crystal; system; method; remark; ferroelectric switching energy barrier [meV per formula unit]
polar Pca2₁ phase of ZrO2 with 6.25 cat.% Ba and compensating vacancies on 3.12% of O sites; (111) film at 0% biaxial strain, one quasi-random Zr30Ba2O62 cell, lowest unconstrained path found for polarization reversal in 32 formula units; r2SCAN+rVV10; not checked against measurements; 22.6
wurtzite AlN co-doped with Ca (8.33% of cation sites) and Ti (8.33% of cation sites); (0001) film at -2% biaxial strain, one quasi-random Al40Ca4Ti4N48 cell, lowest unconstrained path found for polarization reversal in 48 formula units; GGA-PBEsol; not checked against measurements; 85.9